{"compound": "WMoSSe3", "space_group": "P3m1", "system": "-1% uniaxial strain along [11-20]", "method": "GFN1-xTB (tight binding)", "volume [Å³/atom]": 18.6}